compound	symmetry	case	functional	calculated bandgap [eV]	experiment
AlBN2	#160	ε_[0001] = +0.5%, uniaxial	SCAN	3.7	-
CsCl-type ThBi	-	-	PBEsol+SOC	0.0	-
Cu2O	Pn-3m	+3% uniaxial strain along [111]	GW (G0W0 from PBE)	1.2	unstrained Cu2O (Pn-3m): band gap = 2.1 eV (298 K)
ZrSiO4	#115	-	HSE06 hybrid DFT	3.8	ZrSiO4 (body-centred tetragonal, I41/amd): band gap = 6.5 eV (approximate experimental value)